Computed values

Formula	Case	Functional	Remark	Core-level O 1s binding energy (from the vacuum level of the adsorbate-free surface, calibrated to one measured line) [eV]	Core-level O 1s binding-energy shift (relative to the substrate's own line) [eV]	Initial-state part of the O 1s shift (relative to the substrate's own line) [eV]	Final-state (screening) part of the O 1s shift (relative to the substrate's own line) [eV]
low-cristobalite SiO2 (101) facet terminated by single silanols at 4.9/nm²	O atom (in H2IO3Si; bonded to H and O; accepting an H bond from O, donating an H bond to O) of the adsorbed product of the step O-SiH2I* + O3 → O-SiHI(OOOH)* (earlier: SiH2I2 binds at O-H and loses I as HI), adsorbed at an areal density of 0.61/nm²	r2SCAN ΔSCF on r2SCAN+rVV10 geometries	its lab check passed, but had no case like this; the product may have lower forms	539.77	1.80	1.89	-0.09